DFT results

Within HISS, oxygen vacancy with incorporated selenium near the interface between amorphous SiO₂ and the amorphous InGaZnO₄ beneath it (0.8 angstroms inside the InGaZnO₄ (amorphous) from interface 1) (remark: one site in one model; not checked against measurements) is found to have a detachment energy of selenium as a free atom, with the charge state staying at +1 of 2.93 eV and a detachment energy of selenium as a free atom, with the charge state staying at 0 of 3.95 eV.